Calculated properties

| Compound | Space group | System | Functional | Remark | Result |
|---|---|---|---|---|---|
| Ge₇Se₁₂Cl₄ | P4̄, tetragonal | - | HSE06+D3 | - | calculated direct band gap 2.65 eV; calculated Eg^SOC 2.48 eV; calculated density 4.39 g/cm^3; energy above the convex hull of competing phases 8 meV atom⁻¹ |
| RaB₂O₄ | R3c, rhombohedral | - | HSE | - | calculated direct band gap 6.34 eV |
| ErNiIn | P6̄2m, hexagonal | hydrogen in an interstitial position (Hᵢ) | r²SCAN | 4f moments left out | binding energy Eb of one inserted H atom 0.82 eV; volume change on inserting one H atom 2.1 Å^3; net spin moment change of the simulation cell after inserting one hydrogen atom 0.00 μB |
| ordered Hf₀.₅Zr₀.₅Se₂ | P2/m, monoclinic | - | rev-vdW-DF2 | - | ΔHf -1.35 eV atom⁻¹ |